Calculated properties

HfTiSi₄ in No. 22 | PBEsol | length of lattice vector a 4.885 Å | lattice constant b 8.363 Å | unit-cell edge length c 8.699 Å
rhombohedral BiI₃, 2D sheet, 1L | PBE+D3(BJ) | ΔEf -0.71 eV per atom
HfTaSi4 in Pmma, (100) surface, 7.2 Å film | LDA (remark: doubtful) | N(E) within ~0.2 eV of EF 0.355 states/eV per atom
Ga₂PN in No. 12 | MS2 | N(E) within ~0.4 eV of EF 0.054 states/eV per atom
PbZnO₂ in No. 129, neutral O-site vacancy (next to 4 Pb), 32-atom simulation cell | PBEsol | mean radial shift ⟨Δr⟩ of the defect's first neighbours (negative if inward) -0.088 Å | maximum host-atom displacement 0.140 Å
Cd₂SSe in No. 156, neutral Se-site vacancy, 36-atom simulation cell | PBE | mean radial shift ⟨Δr⟩ of the defect's first neighbours (negative if inward) -0.265 Å | maximum host-atom displacement 0.662 Å
Sn₃Ge in No. 156, (112̄0) facet, 9.1 Å slab, dangling bonds saturated with H | PBE+D3(BJ) | surface energy referenced to the bulk and molecular H₂ 0.550 J/m^2
orthorhombic PtSi in No. 62, (010) facet, 3.6 Å thin film | r2SCAN | WF 5.18 eV [observed: PtSi (Pnma): work function 5.4 eV (300 K)]
BaMg₂Bi₂ in No. 164, Sn-on-Bi substitution, 8.33% Sn doping | r2SCAN | length of lattice vector a 4.872 Å | unit-cell edge length c 8.291 Å | mean dopant-site bond length (CN = 4) 2.893 Å | volumetric strain based on volume per atom -0.244 %
InGa₄AlP₆ in No. 156, neutral Al on the P site (site 2 of 6), 36-atom host supercell, chemical potentials taken from the elemental phases | LDA (remark: doubtful: it includes the strain energy of another functional's geometry) | defect formation energy 2.48 eV
Al₄AsP₂Sb in No. 8 | GFN1-xTB (tight binding) | bulk modulus B 65 GPa
Ge₂PBr, I-on-Br substitution in a sheet, 1/8 substitution | PBE (remark: doubtful) | electron affinity χ 3.85 eV